First-principles data

DFT-LDA gives holmium-doped tetragonal ZrO2 (space group P42/nmc) with Ho on 6.25% of its cation sites and compensating vacancies on 1.56% of its O sites (no applied stress, one SQS realization with cell contents Zr30Ho2O63) (remark: not checked against measurements) a shortest edge of the pseudocubic cell of 5.045 Å, a middle edge of the pseudocubic cell of 5.053 Å and a longest edge of the pseudocubic cell of 5.096 Å. GGA-PBEsol gives Hf0.5Zr0.5O2 in the antipolar Pbca structure, dual-substituted on the cation sublattice with 6.25% La and 6.25% P (no applied stress, one SQS realization with cell contents Hf14Zr14La2P2O64) (remark: not checked against measurements) a shortest edge of the pseudocubic cell of 5.109 Å, a middle edge of the pseudocubic cell of 5.110 Å and a longest edge of the pseudocubic cell of 5.245 Å. DFT-LDA gives P21/c Hf0.5Zr0.5O2 with 12.5% of the cations replaced by Tm, charge-balanced by O vacancies at 3.12% site concentration (no applied stress, one SQS realization with cell contents Hf14Zr14Tm4O62) (remark: not checked against measurements) a shortest edge of the pseudocubic cell of 5.112 Å, a middle edge of the pseudocubic cell of 5.164 Å and a longest edge of the pseudocubic cell of 5.258 Å. GGA-PBEsol predicts that monoclinic (P21/c) HfO2 where Gd occupies 12.5% of the cation sites and F occupies 6.25% of the anion sites (no applied stress, one SQS realization with cell contents Hf28Gd4O60F4) (remark: not checked against measurements) has a shortest edge of the pseudocubic cell of 5.171 Å, a middle edge of the pseudocubic cell of 5.208 Å and a longest edge of the pseudocubic cell of 5.325 Å. GGA-PBEsol gives P21/c Hf0.25Zr0.75O2 with 3.12% of the cations replaced by Ba, charge-balanced by O vacancies at 1.56% site concentration (no applied stress, one SQS realization with cell contents Zr24Hf7BaO63) (remark: not checked against measurements) a shortest edge of the pseudocubic cell of 5.120 Å, a middle edge of the pseudocubic cell of 5.231 Å and a longest edge of the pseudocubic cell of 5.294 Å. GGA-PBEsol gives P21/c HfO2 with 6.25% of the cations replaced by La, charge-balanced by O vacancies at 1.56% site concentration (0% biaxial strain relative to the polar phase's (001) plane, lowest-energy orientation for this phase, one Hf30La2O63 SQS cell) (remark: not checked against measurements) a shortest edge of the pseudocubic cell of 5.044 Å, a middle edge of the pseudocubic cell of 5.259 Å and a longest edge of the pseudocubic cell of 5.279 Å. DFT-LDA gives P21/c Hf0.25Zr0.75O2 with 3.12% of the cations replaced by Mg, charge-balanced by O vacancies at 1.56% site concentration (no applied stress, one SQS realization with cell contents Zr24Hf7MgO63) (remark: not checked against measurements) a shortest edge of the pseudocubic cell of 5.082 Å, a middle edge of the pseudocubic cell of 5.161 Å and a longest edge of the pseudocubic cell of 5.236 Å. r2SCAN+rVV10 predicts that the antipolar Pbca phase of ZrO2 with Zn substituted on 3.12% of the cation sites and 1.56% of the O sites vacant for charge compensation (-2% biaxial strain relative to the polar phase's (001) plane, lowest-energy orientation for this phase, one Zr31ZnO63 SQS cell) (remark: not checked against measurements) has a shortest edge of the pseudocubic cell of 4.957 Å, a middle edge of the pseudocubic cell of 5.158 Å and a longest edge of the pseudocubic cell of 5.262 Å. GGA-PBEsol gives the nonpolar orthorhombic Pbcn polymorph of Hf0.75Zr0.25O2 at an La cation fraction of 6.25% and a compensating O-vacancy site fraction of 1.56% (no applied stress, one SQS realization with cell contents Hf23Zr7La2O63) (remark: not checked against measurements) a shortest edge of the pseudocubic cell of 4.995 Å, a middle edge of the pseudocubic cell of 5.205 Å and a longest edge of the pseudocubic cell of 5.629 Å. r2SCAN+rVV10 predicts that Sr+W co-substituted ZrO2 with the tetragonal P42/nmc structure (cation-site fractions: 6.25% Sr, 6.25% W) (no applied stress, one SQS realization with cell contents Zr28Sr2W2O64) (remark: not checked against measurements) has a shortest edge of the pseudocubic cell of 5.111 Å, a middle edge of the pseudocubic cell of 5.128 Å and a longest edge of the pseudocubic cell of 5.239 Å. HSE06 hybrid DFT gives tetragonal (P42/nmc) ZrO2 with Ge on 3.12% of the cation sites and Sn on 3.12% of the cation sites (stress-free, one quasi-random Zr30GeSnO64 cell) (remark: not checked against measurements) a shortest edge of the pseudocubic cell of 5.070 Å, a middle edge of the pseudocubic cell of 5.072 Å and a longest edge of the pseudocubic cell of 5.216 Å. GGA-PBEsol gives the antipolar Pbca phase of ZrO2 with La substituted on 6.25% of the cation sites and 1.56% of the O sites vacant for charge compensation (-3% biaxial strain relative to the polar phase's (001) plane, lowest-energy orientation for this phase, one Zr30La2O63 SQS cell) (remark: not checked against measurements) a shortest edge of the pseudocubic cell of 4.924 Å, a middle edge of the pseudocubic cell of 5.126 Å and a longest edge of the pseudocubic cell of 5.326 Å.